First-principles data

crystal & space group & system & method & remark & result \\
\hline
elementary step SiHCl3* → SiHCl2* + Cl* on tetragonal MoSi2(112) (Si termination) with PF3 pre-adsorbed at 4.0 per nm² & - & simulation cell of 1.24 nm² in the surface plane & r2SCAN+rVV10//rev-vdW-DF2 & the same calculation in rev-vdW-DF2 missed its lab check on clean surfaces' barriers; the layer has a lower arrangement that the search missed; the search may have missed a lower arrangement of the layer; only an estimate, as no saddle converged; it binds differently on the clean surface & transition-state energy relative to that on the clean surface, both referenced to the gas phase -0.07 eV \\
gas-phase ligand exchange Cu(P(CH3)3)(acac) + Si2H6 → CuH(P(CH3)3) + CH3C(O)CHC(CH3)OSiH2SiH3 & - & acac: acetylacetonate & ωB97X-D3(BJ) & - & ΔS of reaction at 1 bar and 298 K 1.1 J/(mol K); reaction zero-point energy change ΔE_ZPE 1.1 kJ/mol \\
monoclinic ZrO2 & - & Mg substituting for Zr (MgZr), net spin moment: 2 μB for charge +2, 1 μB for charge +1 & HISS & the same atoms are lower as another defect; the carrier changes its orbital on the way; the host also self-traps holes; from an extrapolated curve; such barriers missed their lab check, and real ones can be far lower & classical barrier to hole trapping by the defect in charge state +1, from configuration-coordinate curves 0.07 eV \\
a (001) superlattice of perovskite SrZrO3 and BaZrO3 & - & 1 and 1 cation planes in turn, stress-free, space group P21/m & r2SCAN+rVV10 & not checked against measurements; its symmetry isn't settled & theoretical energy gap 4.0 eV \\
alpha-cristobalite SiO2 (101) surface carrying 4.9 × 10¹⁴ single silanols/cm² & - & band of the bend of OH bonded to Si (mixed with the Si-O stretch of OH bonded to Si; motion of the slab's own bonds; one mode per cell) at the reacting site before the step O-H* + Si(nPr)Cl3 → O-Si(nPr)Cl2* + HCl, lateral cell size 1.6 nm² & DFT (PBEsol) & such values missed their lab check in r2SCAN+rVV10 & vibrational frequency in the harmonic approximation 991 1/cm \\
amorphous In-Ga-Zn oxide (In:Ga:Zn = 1:1:4) & - & O atom (bonded to 3 In; 3.98 Å from the defect) at interstitial H (charge +1; as a hydroxyl; nearest metals Zn at 2.4 Å, Zn at 2.5 Å, Zn at 2.5 Å, Zn at 2.7 Å and In at 3.2 Å) & r2SCAN meta-GGA & not checked against measurements; a learned potential made the glass; without the cell's charged background, about 0.2 eV higher per unit of positive charge; with the core hole its sign may differ & initial-state ΔBE(O 1s) vs. the O mean in the defect-free film -0.40 eV; initial-state ΔBE(O 1s) vs. the same atom without the defect 0.07 eV \\
dissociation of adsorbed Ni(CH2CHCH2)2 into adsorbed Ni(CH2CHCH2) and CH2CHCH2 on the Al/Ni-terminated NiAl(110) surface bearing 5.3 C2H5 per nm² & - & simulation cell of 0.94 nm² in the surface plane & RPBE//rev-vdW-DF2 & the layer has a lower arrangement that the search missed; the layer rearranges into a higher form than its reference, and a lower one may exist & Ea,app (from the gas-phase reactant) 3.60 eV \\
β-Ga2O3 & C2/m & Al on Ga's site next to Ca on Ga's site, charge 0, spin 1/2, on the Ga site with 6 O at a mean 2.00 Å and the Ga site with 6 O at a mean 2.00 Å, about C1 symmetry, nucleus: Ga with 4 O at 1.81 to 1.92 Å, 1.92 Å from the atom with the most spin & HSE06 hybrid DFT & the isotropic part lacks core polarization & isotropic hyperfine parameter a(⁶⁹Ga) -70.0 MHz; ⁶⁹Ga anisotropic hyperfine parameter b (A∥ = a + 2b) 1.91 MHz \\